Calculated properties

When an In atom (with a share of the trapped electrons; neighbours O at 2.16, 2.18, 2.18 and 2.59 Å; nearest metal Zn at 3.03 Å; 2.01 Å from the defect) at an O vacancy (charge 0; the missing O was bonded to 2 In and 1 Zn; nearest metals In at 2.0 Å, Zn at 2.1 Å, In at 2.6 Å, In at 2.7 Å and Ga at 3.4 Å) in amorphous oxide with a metal composition of In:Ga:Zn = 3:1:1 is calculated with LAK ΔSCF on r²SCAN geometries (remark: not checked against measurements; a learned potential made the glass; it may ionize in a larger cell), the ΔBE(In 3d) relative to the In mean in the defect-free film is -0.70 eV.

We ran HSE06 ΔSCF on r²SCAN geometries on an In atom (with a share of the trapped electrons; neighbours O at 2.08, 2.12, 2.31 and 2.39 Å; nearest metal In at 2.80 Å; 1.97 Å from the defect) at an O vacancy (charge 0; the missing O was bonded to 4 In; nearest metals In at 1.8 Å, In at 2.0 Å, In at 2.6 Å, In at 3.0 Å and In at 3.7 Å) in amorphous-phase In<sub>2</sub>O<sub>3</sub> (remark: not checked against measurements; a learned potential made the glass; it may ionize in a larger cell) and found that its ΔBE(In 3d) relative to the In mean in the defect-free film is -0.22 eV.

We ran LAK ΔSCF on r²SCAN geometries on the nearest metal to an H on metal at an O vacancy holding one H (charge +1) in amorphous oxide with a metal composition of In:Ga:Zn = 4:2:3 (remark: not checked against measurements; a learned potential made the glass; without the cell's charged background, about 0.2 eV higher per unit of positive charge) and found that its mean In 3d core-level binding-energy shift over 7 In sites (relative to the In mean in the defect-free film) is 0.15 eV, its min. ΔBE(In 3d) (7 In sites, vs. mean In BE of the defect-free film) is -0.29 eV, its In 3d BE shift vs. the defect-free film's In mean (highest of 7 sites occupied by In) is 0.70 eV, its In 3d core-level binding energy shift relative to the In average in the defect-free film, averaged over the 4 sites bonded to 4 O and 1 H is 0.27 eV and its In 3d core-level binding energy shift relative to the In average in the defect-free film, averaged over the 3 sites bonded to 5 O and 1 H is -0.02 eV.

When an In atom (with a share of the trapped electrons; neighbours O at 2.05, 2.27, 2.29 and 2.58 Å; nearest metal Zn at 2.59 Å; 4.78 Å from the defect) at an O vacancy holding one H (charge -1; as H on metal; the missing O was bonded to 2 In and 2 Zn; nearest metals Zn at 1.9 Å, In at 1.9 Å, Zn at 2.3 Å, In at 2.6 Å and Zn at 3.7 Å) in amorphous oxide with a metal composition of In:Ga:Zn = 2:1:3 is calculated with r²SCAN ΔSCF (remark: not checked against measurements; a learned potential made the glass; it may ionize in a larger cell; metals trap two of the electrons, and in HSE06 such forms are almost never as stable as charge +1; without the cell's charged background, about 0.2 eV higher per unit of positive charge), the ΔBE(In 3d) relative to the In mean in the defect-free film is -0.43 eV.

When an In atom (neighbours O at 2.03, 2.06, 2.06 and 2.11 Å; nearest metal Zn at 3.15 Å; 2.37 Å from the defect) at an O vacancy (charge +2; the missing O was bonded to 3 In and 1 Ga; nearest metals In at 2.2 Å, In at 2.4 Å, Ga at 2.6 Å, In at 2.8 Å and In at 3.8 Å) in amorphous oxide with a metal composition of In:Ga:Zn = 4:1:1 is calculated with r²SCAN ΔSCF (remark: not checked against measurements; a learned potential made the glass; without the cell's charged background, about 0.2 eV higher per unit of positive charge), the ΔBE(In 3d) relative to the In mean in the defect-free film is 0.81 eV.

When an In atom (with a share of the trapped electrons; neighbours O at 2.18, 2.20, 2.22 and 2.25 Å; nearest metal In at 2.80 Å; 2.76 Å from the defect) at interstitial H (charge -1; as a hydroxyl; nearest metals Ga at 2.4 Å, In at 2.6 Å, In at 2.8 Å, Ga at 2.8 Å and In at 2.8 Å) in amorphous InGaZnO<sub>4</sub> with a low mass density of 5.53 g cm⁻³ is calculated with r²SCAN ΔSCF (remark: not checked against measurements; a learned potential made the glass; the structure isn't a minimum in HSE06; metals trap two of the electrons, and in HSE06 such forms are almost never as stable as charge +1; includes a lasting rearrangement of the glass; without the cell's charged background, about 0.2 eV higher per unit of positive charge), the ΔBE(In 3d) relative to the In mean in the defect-free film is 0.05 eV.

We ran LAK ΔSCF on r²SCAN geometries on an In atom (neighbours O at 2.09, 2.10, 2.12, 2.18 and 2.21 Å; nearest metal Zn at 3.20 Å; 3.52 Å from the defect) at an O vacancy (charge +2; the missing O was bonded to 1 In, 1 Ga and 2 Zn; nearest metals Zn at 2.4 Å, Zn at 2.4 Å, Ga at 2.6 Å, Zn at 3.3 Å and Ga at 3.4 Å) in amorphous oxide with a metal composition of In:Ga:Zn = 1:1:2 (remark: not checked against measurements; a learned potential made the glass; includes a lasting rearrangement of the glass; without the cell's charged background, about 0.2 eV higher per unit of positive charge) and found that its ΔBE(In 3d) relative to the In mean in the defect-free film is -0.49 eV.

We ran r²SCAN ΔSCF on an In atom (neighbours O at 2.06, 2.09, 2.17 and 2.20 Å; H at 1.94 and 1.97 Å; nearest metal Zn at 3.02 Å; 1.92 Å from the defect) at an O vacancy holding two H (charge 0; as two H on metals; the missing O was bonded to 4 In; nearest metals In at 1.9 Å, In at 2.2 Å, In at 2.4 Å, In at 2.4 Å and Ga at 3.4 Å) in amorphous oxide with a metal composition of In:Ga:Zn = 3:1:2 (remark: not checked against measurements; a learned potential made the glass) and found that its ΔBE(In 3d) relative to the In mean in the defect-free film is -0.08 eV.

When a metal with a share of the trapped electrons at interstitial H (charge -1; with two electrons trapped on metals) in indium zinc oxide (amorphous, 1 In per 3 Zn) is calculated with LAK ΔSCF on r²SCAN geometries (remark: not checked against measurements; a learned potential made the glass; without the cell's charged background, about 0.2 eV higher per unit of positive charge; most sites may ionize in a larger cell; some sites include a lasting rearrangement of the glass; most sites are probably less stable than at charge +1), the mean In 3d core-level binding-energy shift over 14 In sites (relative to the In mean in the defect-free film) is -0.51 eV, the min. ΔBE(In 3d) (14 In sites, vs. mean In BE of the defect-free film) is -0.90 eV, the In 3d BE shift vs. the defect-free film's In mean (highest of 14 sites occupied by In) is -0.20 eV, the mean shift in In 3d core-electron binding energy (ΔCEBE) across the 4 sites whose first coordination shell is 3 O, measured from the In average in the defect-free film is -0.62 eV, the mean shift in In 3d core-electron binding energy (ΔCEBE) across the 8 sites whose first coordination shell is 4 O, measured from the In average in the defect-free film is -0.49 eV and the mean Zn 2p core-level binding-energy shift over 9 Zn sites (relative to the Zn mean in the defect-free film) is -0.40 eV.

When an In atom (neighbours O at 2.09, 2.13, 2.14, 2.16, 2.20 and 2.24 Å; nearest metal In at 3.09 Å) in amorphous oxide with a metal composition of In:Ga:Zn = 1:2:1 (quenched, defect-free, sample ID 1) is calculated with LAK ΔSCF on r²SCAN geometries (remark: not checked against measurements; a learned potential made the glass), the ΔBE(In 3d) relative to the In mean in the defect-free film is -0.56 eV.

We ran HSE06 ΔSCF on r²SCAN geometries on an In atom (neighbours O at 2.10, 2.13, 2.21, 2.23, 2.24 and 2.27 Å; nearest metal In at 3.19 Å) in amorphous oxide with a metal composition of In:Ga:Zn = 10:1:1 (quenched, defect-free, sample ID 4) (remark: not checked against measurements; a learned potential made the glass) and found that its ΔBE(In 3d) relative to the In mean in the defect-free film is -0.15 eV.

We ran r²SCAN ΔSCF on a metal with a share of the trapped electrons at interstitial H (charge -1; with two electrons trapped on metals) in amorphous oxide with a metal composition of In:Ga:Zn = 2:1:2 (remark: not checked against measurements; a learned potential made the glass; without the cell's charged background, about 0.2 eV higher per unit of positive charge; most sites may ionize in a larger cell; some sites aren't minima in HSE06; most sites include a lasting rearrangement of the glass; most sites are probably less stable than at charge +1) and found that its mean In 3d core-level binding-energy shift over 19 In sites (relative to the In mean in the defect-free film) is -0.48 eV, its min. ΔBE(In 3d) (19 In sites, vs. mean In BE of the defect-free film) is -0.89 eV, its In 3d BE shift vs. the defect-free film's In mean (highest of 19 sites occupied by In) is -0.09 eV, its mean shift in In 3d core-electron binding energy (ΔCEBE) across the 10 sites whose first coordination shell is 4 O, measured from the In average in the defect-free film is -0.56 eV and its mean shift in In 3d core-electron binding energy (ΔCEBE) across the 8 sites whose first coordination shell is 5 O, measured from the In average in the defect-free film is -0.37 eV.